Formula & Case & Theory & Remark & 7th highest harmonic vibrational wavenumber of the guest in the rigid glass [cm-1] & 8th highest harmonic vibrational wavenumber of the guest in the rigid glass [cm-1] \\
\hline
amorphous-phase GeS$_{2}$ & one H2O molecule, at the saddle point of the hop through one cell's limiting aperture, centered 2.45 Å from the closest atom of the undeformed glass, nearest contact H–S 2.22 Å & r²SCAN+rVV10 & a learned potential made the glass & 240 & 160 \\